Q: What does transition-state theory on HSE06-D3(BJ)//r2SCAN+rVV10 give for bis(ethylcyclopentadienyl)ruthenium adsorbed on amorphous HfO2 with 6.7 OH/nm² (1.19 nm² cell, gas at 10 Pa) (remark: not checked against measurements; crowded by its periodic images; one patch of a glass that a learned potential made)?
A: The log10 of the equilibrium fractional coverage by the intact molecule, ignoring reactions (250 °C) is 0.0.